| Compound | Symmetry | Functional | Remark | Electron effective mass m* [m_0] |
|---|---|---|---|---|
| Li2BaGeO4 | I-42m | PBEsol | - | 0.45 |
| PbWO4 | Cmcm | HSE06 | doubtful | 0.63 |